## interstitial O near the interface of amorphous HfO2 on amorphous In2O3, 2.4 Å into the amorphous HfO2 from interface 1, bonded to 1 Hf + 2 O at charge +2, bonded to 2 Hf + 2 In at charge -2
TASK results
remark: one site in one model; one charge is only metastable; the glass itself may hold the carrier; the defect moves or rebonds away from this site; its depth differs with its charge; the same calculation in HSE06 missed its lab check
(+2/+1) charge transition level above the VBM of amorphous In2O3: -0.46 eV